Computed values

* ordered W0.1Mo0.9 (P4/mmm), Ta_W defect, on 1 of 4 sublattice sites: optPBE-vdW (remark: doubtful: it includes the strain energy of another functional's geometry) substitution energy -0.55 eV
* CdHg5S2Te4 (P3m1), Se substituting for Te (site 3 of 4), 1 in 12: DFT-PBEsol substitution energy -0.27 eV
* TaNb2W5 (I4/mmm), Mo_Ta defect, on 1 of 4 sublattice sites: r2SCAN+SOC substitution energy 0.09 eV
* AlSb (F-43m), Br substituting for Sb, 1 in 16: AM05 (remark: doubtful: it includes the strain energy of another functional's geometry) substitution energy 1.68 eV
* Sc4Rh2AuCu (R-3m), Ni_Cu defect, on 1 of 4 sublattice sites: DFT-HSE06 substitution energy -0.32 eV
* ilmenite-type CaSnO3, Si_Sn defect, on 1 of 8 sublattice sites: mBEEF (remark: doubtful: it includes the strain energy of another functional's geometry) substitution energy -2.02 eV
* Pt, Sb_Pt defect, on 1 of 27 sublattice sites: rev-vdW-DF2 (remark: doubtful: it includes the strain energy of another functional's geometry) substitution energy -0.63 eV
* PtPd9Zn2 (P4/mmm), Ag_Pd defect (site 1 of 4), on 1 of 36 sublattice sites: MACE-MPA-0 (machine-learned potential) substitution energy 0.15 eV
* HfGe2SiO8 (C2/m), Sb substituting for Ge, 1 in 4: DFT (LDA) (remark: doubtful: it includes the strain energy of another functional's geometry) substitution energy 2.91 eV
* SrMg4Y3 (P4/mmm), Ag substituting for Mg, 1 in 16: WC (remark: doubtful: it includes the strain energy of another functional's geometry) substitution energy -0.35 eV
* rhombohedral LaGaO3, vanadium on the Ga site, on 1 of 8 sublattice sites: DFT-PBEsol substitution energy -0.79 eV
* Sc4As3Te (P63/mmc), Ni_As defect (site 1 of 2), on 1 of 18 sublattice sites: r2SCAN+rVV10 substitution energy 4.17 eV